Computed values

La3Sb2S [P-3m1] by GGA-PBEsol → B_0 65 GPa
LaBaNO [R3m, no. 160] by PBEsol+D4 (remark: doubtful) → static dielectric constant κ 80.4
AlIn2P3 (aluminum indium phosphide) [P6_322, no. 182] by GGA-PBEsol → DOS within ~0.4 eV of E_F 0.335 states/eV per atom, frequency of the highest optical mode at Γ in the computed cell 298.9 cm^-1
Gd2S3-type scandia [Pnma, no. 62] by HISS → calculated E_g (direct) 4.871 eV; vs expt.: Sc2O3 (cubic, Ia-3): band gap 6.0 eV